First-principles data

formula, space group, functional, band gap Eg including spin-orbit coupling (r2SCAN) [eV], observed
cubic In3(PO4)2, "I-43d, #220", r²SCAN + SOC, 3.76, -
orthorhombic IrSI, "Pmmn, #59", r²SCAN + SOC, 0.25, -
cubic YBiF6, "Fm-3m, #225", r²SCAN + SOC, 4.78, -
monoclinic Na5Hf2F13, "C2/m, #12", r²SCAN + SOC, 7.59, -
rhombohedral NaLa2PaO6, "R3, #146", r²SCAN + SOC, 3.63, -
triclinic Fr4Pd(PO4)2, "P-1, #2", r²SCAN + SOC, 2.39, -
monoclinic bismuth trioxide, "P2_1/c, #14", r²SCAN + SOC, 2.50, Bi2O3 (phase not stated): band gap = 2.8 eV (n-type)
triclinic C8H14F3PS, "P-1, #2", r²SCAN + SOC, 4.37, -
orthorhombic Rb3Cd2Br3Cl4, "Immm, #71", r²SCAN + SOC, 2.53, -
tetragonal trilithium niobate, "I4/mmm, #139", r²SCAN + SOC, 1.66, -
BaCeBr6, Cc, r²SCAN + SOC, 1.22, -
Hg2GeS4, I-4, r²SCAN + SOC, 1.40, -
rhombohedral Li2ZnGeF6, "R3, #146", r²SCAN + SOC, 4.27, -
rhombohedral scandium sesquiselenide, "R-3m, #166", r²SCAN + SOC, 1.45, Sc2Se3 (Fddd): band gap = 2.13 eV
orthorhombic barium hexafluorohafnate, "Cmme, #67", r²SCAN + SOC, 7.92, -
trigonal KLi2AcAs2, "P-3m1, #164", r²SCAN + SOC, 1.28, -